Si(100)-(2×1):H,OH in which every dimer carries one OH and one H and every OH sits on the same side of the row, etch step (*Si)2(*SiH)Si(OH) + HF(g) + HF(g) → (*Si)2(*SiH)SiF + HF(g) + H2O(g) (HF replacing OH, with a second HF as the proton's relay), 1.18 nm² cell; ωB97M-V//r2SCAN+rVV10 with a CCSD(T) cluster correction (remark: r2SCAN+rVV10 missed its lab check on barriers; a barrierless path may exist; a higher saddle may lie on the way; the saddle covers only a later part of the step; the saddle covers only part of the step); ETS − E_products(ads) 0.66 eV